According to r2SCAN, Li2MgHf6Zr3N12 (P-3m1, trigonal) has a K0 of 250 GPa.

At the HSE06 level, BeB7As7Te (Pmm2) shows a net magnetization of 0.00 μB per atom.

At the r2SCAN level, Dy2Pt2Pb (P4/mbm, tetragonal) shows an electrical resistivity at 300 K of 23.5 uOhm cm.

According to r2SCAN+rVV10, Ag2HgSnSe4 (I-42m) has a net magnetization of 0.00 μB per atom.